First-principles data

Within r2SCAN+rVV10, Cl-covered Rh(100) at a coverage of 10.5 Cl atoms/nm², starting from the clean surface (1.15 nm² cell) (remark: from a provisional projection; its electronic state is in doubt; r2SCAN+rVV10's magnetism here may be an artefact) is found to have an average back-bond ICOHP to Rh before surface modification (bonds that stay intact, surface Rh that receives 2 added Cl) of -1.33 eV and a post-modification mean ICOHP of surviving Rh-Rh back bonds at surface Rh bonded to 2 added Cl of -1.17 eV.